Simulation summary

Bi2La6Sb3Te (space group C2/m)
functional: r2SCAN+rVV10
La 5d PDOS at EF (states/eV/La atom): 0.34
La 4f PDOS at EF (states/eV/La atom): 0.046
Bi 6s PDOS at EF (states/eV/Bi atom): 0.001
Bi 6p PDOS at EF (states/eV/Bi atom): 0.066
Sb 5s PDOS at EF (states/eV/Sb atom): 0.001
Sb 5p PDOS at EF (states/eV/Sb atom): 0.054

AuGeHf4N2 (space group P-6m2)
functional: r²SCAN
lightness in the CIE L*a*b* color space: 78
redness (a*): 5
b*: -2
CIELAB chroma C*: 5